Computed values

r²SCAN run on Pt2ZnIn2 (Immm) finished: occupation n_5p per In atom = 2.2, indium 5p band centre (filled states only, Fermi level at zero) = -4.05 eV
r2SCAN+rVV10 shifted to the HSE06 gap run on BaAs (C2/m) finished: static index of refraction (electronic only) = 3.21, ε_∞ = 10.3, refractive index at a wavelength of 589 nm = 3.24, double refraction at long wavelengths = 0.406, 589 nm birefringence = 0.546, direct absorption onset at α = 1 μm⁻¹ = 0.81 eV
r²SCAN run on Ca3IrCu (Pmmn) (remark: metallic, and in good metals electrons carry most of the heat) finished: bulk-to-shear modulus ratio = 2.05, longitudinal wave speed c_L = 3.53 km/s, transverse acoustic velocity = 1.92 km/s, average sound velocity = 2.14 km/s, Debye temperature θ_D = 218 K, κ_min = 0.48 W/mK
r²SCAN run on Na2SrTa2O7 (I4/mmm) finished: Sr NQCC (absolute value) = 11.9 MHz, maximum strontium nuclear quadrupole resonance (NQR) frequency = 1.99 MHz, principal EFG component V_zz at the Ta site = -14.4 ×10²¹ V/m², η_Q(Ta) = 0.00, Ta NQCC (absolute value) = 1105 MHz, maximum tantalum nuclear quadrupole resonance (NQR) frequency = 237 MHz
HSE run on C10H8Cl2Cu2N2 (P-1) finished: calculated min. direct gap = 2.56 eV, calculated band-gap energy (incl. SOC) = 2.52 eV
r²SCAN run on LiSn2F5 (Cc) finished: hole mass 4° off the a-axis = 1.0 m_e, b-axis hole effective mass = 2.4 m_e, hole eff. mass (4° from ab-plane normal) = 13 m_e
r²SCAN run on Zr5Ga2Sn2 (Cmce) finished: L* = 73, CIELAB a* = 1, CIELAB b* = 2, C*_ab = 2
r2SCAN+rVV10 run on CuH3IO6·H2O (P212121) finished: E_above_hull = 27 meV atom⁻¹, crystal binding energy relative to isolated atoms = 3.42 eV per atom, D_calc = 4.01 g/cc, heat of formation with spin-orbit effects included = -0.752 eV per atom
r²SCAN run on Y3Ni4Ga4 (Immm) finished: interband part of Im ε(ω) at a photon energy of 3 eV = 9.3, interband part of Im ε(ω) at a photon energy of 5 eV = 5.9
r²SCAN run on HfFeRuAl (F-43m) finished: mean atomic volume = 14.7 Å³/atom
r²SCAN run on Sc3Hf2Si4 (P41212) finished: nearest-neighbour Si–Si distance = 2.49 Å, distance between the nearest hafnium and silicon atoms = 2.63 Å, distance between the nearest scandium and silicon atoms = 2.72 Å
r²SCAN run on RhPt (Pmmn) finished: mean atomic volume = 14.5 Å³/atom
r²SCAN run on Ba4MgAg3 (Pmm2) finished: elastic tensor component C11 = 28.8 GPa, elastic tensor component C12 = 16.5 GPa, elastic tensor component C13 = 15.1 GPa, elastic tensor component C22 = 33.4 GPa, elastic tensor component C23 = 16.5 GPa, elastic tensor component C33 = 23.3 GPa
r2SCAN+rVV10 run on K2NdP2S7 (P21/c) finished: occupation n_3p per K atom = 6.0, centre of gravity of the occupied K 3p states with respect to the top of the valence band = -12.90 eV, occupation n_5d per Nd atom = 1.8, occupation n_3p per P atom = 2.9, occupation n_3p per S atom = 4.7, centre of gravity of the occupied S 3p states with respect to the top of the valence band = -2.10 eV
r²SCAN run on CaCu6As4 (I4/mmm) finished: reflectivity at 450 nm = 37 %, reflectivity at 550 nm = 39 %, reflectivity at 633 nm = 39 %, reflectivity at 650 nm = 39 %
r²SCAN run on Y2Zr2GaSb (I4mm) finished: real part of the dielectric function at 633 nm = 1.9, imaginary relative permittivity (2nk) at 633 nm = 14
r²SCAN run on Sc4Co2Ga5 (P2/m) finished: occupation n_4p per Ga atom = 2.3, gallium 4p band centre (filled states only, Fermi level at zero) = -2.81 eV
r²SCAN run on Mg4CoSn (Immm), 119Sn Mössbauer spectrum finished: isomer shift (IS) at the Sn site relative to CaSnO3 or SnO2 = 1.98 mm/s, ΔE_Q(Sn) = 0.47 mm/s, principal EFG component V_zz at the Sn site = -5.66 ×10²¹ V/m², η_Q(Sn) = 0.17
r²SCAN run on Hf2CoAl8 (P4/mmm) finished: principal EFG component V_zz at the Hf site = -3.27 ×10²¹ V/m², η_Q(Hf) = 0.00, Hf NQCC (absolute value) = 266 MHz, maximum hafnium nuclear quadrupole resonance (NQR) frequency = 57.0 MHz, principal EFG component V_zz at the Co site = 2.85 ×10²¹ V/m², η_Q(Co) = 0.00
r2SCAN+rVV10 run on Ag2In2Te3S (C2) finished: mean atomic volume = 30.8 Å³/atom
r2SCAN+rVV10 run on In2S3 (P61) finished: distance between the nearest indium and sulfur atoms = 2.45 Å
r²SCAN run on Ba3CaIr2O9 (C2/c) finished: D_calc = 7.42 g/cc
r2SCAN+rVV10 run on Eu2SnS4 (Pbam) finished: real part of the dielectric function at 633 nm = 7.0, imaginary relative permittivity (2nk) at 633 nm = 1.2
r2SCAN+U run on Cs2InCrF6 (Fm-3m) finished: distance between the nearest chromium and fluorine atoms = 1.93 Å, distance between the nearest indium and fluorine atoms = 2.63 Å, distance between the nearest cesium and fluorine atoms = 3.24 Å